{"formula": "CaMgAu", "sg": "Pnma, No. 62", "xc": "r²SCAN", "pressure coefficient of the highest-frequency mode [cm-1/GPa]": 6.2, "Grüneisen parameter of the highest-frequency mode": 1.39, "minimum mode Grüneisen parameter for frequencies at or above 50 cm-1": 1.1, "B0 [GPa]": 54}
{"formula": "RbNaO", "sg": "P4/nmm, No. 129", "case": "T = 300 K", "xc": "r²SCAN", "frequency ω at which the normalized cumulative κL of 100 nm grains reaches 50% [cm^-1]": 116, "frequency ω at which the normalized cumulative κL of 100 nm grains reaches 90% [cm^-1]": 275}
{"formula": "double perovskite Ba2LuRuO6", "case": "T = 300 K", "xc": "r²SCAN", "median free path of the heat carriers [nm]": 25, "thermal-conductivity-weighted median phonon group velocity [km s⁻¹]": 2.8, "median τph (heat carriers) [ps]": 12}
{"formula": "MgZn2Te3", "sg": "Cc, No. 9", "xc": "r2SCAN+rVV10", "average phonon frequency of the Mg atoms [cm^-1]": 235, "average phonon frequency of the Zn atoms [cm^-1]": 136, "average phonon frequency of the Te atoms [cm^-1]": 109}
{"formula": "Na6MnO4", "sg": "P6_3mc, No. 186", "case": "T = 300 K", "xc": "r2SCAN+U", "frequency ω at which the normalized cumulative κL of 100 nm grains reaches 50% [cm^-1]": 55, "frequency ω at which the normalized cumulative κL of 100 nm grains reaches 90% [cm^-1]": 211}
{"formula": "SrSbO2Cl", "sg": "Cmcm", "xc": "r²SCAN", "u_rms(Sr) along a at 298 K [angstrom]": 0.095, "rms vibrational amplitude of Sr in the b direction at 298 K [angstrom]": 0.099, "Sr c-axis RMS displacement at 298 K [angstrom]": 0.090, "u_rms(Sb) along a at 298 K [angstrom]": 0.089, "rms vibrational amplitude of Sb in the b direction at 298 K [angstrom]": 0.087, "Sb c-axis RMS displacement at 298 K [angstrom]": 0.071}
{"formula": "tetragonal Na3PS4", "case": "p-type carriers", "xc": "r2SCAN + SOC", "absolute Seebeck coefficient S(T = 600 K) at doping level N = 1e+18 cm⁻³ [uV/K]": 711, "absolute Seebeck coefficient S(T = 600 K) at doping level N = 1e+19 cm⁻³ [uV/K]": 513, "absolute Seebeck coefficient S(T = 600 K) at doping level N = 1e+20 cm⁻³ [uV/K]": 318, "absolute Seebeck coefficient S(T = 600 K) at doping level N = 1e+21 cm⁻³ [uV/K]": 142}
{"formula": "Ga2Te3", "sg": "Imm2, No. 44", "case": "p-type carriers", "xc": "HSE06 + SOC", "absolute Seebeck coefficient S(T = 600 K) at doping level N = 1e+18 cm⁻³ [uV/K]": 596, "absolute Seebeck coefficient S(T = 600 K) at doping level N = 1e+19 cm⁻³ [uV/K]": 398, "absolute Seebeck coefficient S(T = 600 K) at doping level N = 1e+20 cm⁻³ [uV/K]": 204, "absolute Seebeck coefficient S(T = 600 K) at doping level N = 1e+21 cm⁻³ [uV/K]": 45}
{"formula": "Ag2HgSiSe3S", "sg": "Cm, No. 8", "xc": "r2SCAN+rVV10 and r2SCAN", "remark": "signs depend on the cell's orientation", "e11 [C/m2]": 0.75, "e12 [C/m2]": -0.54, "e13 [C/m2]": -0.16, "e15 [C/m2]": -0.33, "e24 [C/m2]": 0.13, "e26 [C/m2]": -0.29}
{"formula": "MoPO4", "sg": "Cmcm, No. 63", "case": "T = 600 K", "xc": "r2SCAN+U", "size of cubic forces relative to harmonic forces in per cent for classical thermal motion": 18, "4ph percentage of the scattering rate of heat-carrying modes": 10, "percentage contribution of tunneling to thermal conductivity": 3}
{"formula": "Tb2Cu(SO4)2(TeO3)2", "sg": "P-1, No. 2", "xc": "r²SCAN", "u_rms(Te) along a at 298 K [angstrom]": 0.072, "rms vibrational amplitude of Te in the b direction at 298 K [angstrom]": 0.082, "Te c-axis RMS displacement at 298 K [angstrom]": 0.079, "u_rms(S) along a at 298 K [angstrom]": 0.085, "rms vibrational amplitude of S in the b direction at 298 K [angstrom]": 0.078, "S c-axis RMS displacement at 298 K [angstrom]": 0.080}
{"formula": "double perovskite Sr2CuTeO6", "xc": "r²SCAN", "phonon free energy at 50 K [meV atom⁻¹]": 58, "phonon free energy at 100 K [meV atom⁻¹]": 57, "phonon free energy at 200 K [meV atom⁻¹]": 45, "phonon free energy at 298 K [meV atom⁻¹]": 26, "phonon free energy at 600 K [meV atom⁻¹]": -71, "phonon free energy at 1000 K [meV atom⁻¹]": -256}